DFT results

At the rev-vdW-DF2 level, the reaction Ni(CH3CH(CH2)CH3)Cl* + H* → NiCl* + CH3CH(CH3)CH3* on Al/Ni-terminated NiAl(110) (remark: this method missed its lab check) shows an activation energy relative to the separately adsorbed reactants of 0.38 eV.

At the scalar-relativistic r2SCAN level, the S–Bi pair (neutral atoms, isolated) (zero of energy at infinitely separated atoms, lowest electronic state obtained) (remark: not checked against measurements; lacks spin-orbit coupling, which matters here) shows an interaction potential at an internuclear distance of 1.6 Å of 11.59 eV, an interaction potential at an internuclear distance of 1.8 Å of 2.161 eV, an interaction potential at an internuclear distance of 2 Å of -1.828 eV and an interaction potential at an internuclear distance of 2.2 Å of -3.137 eV.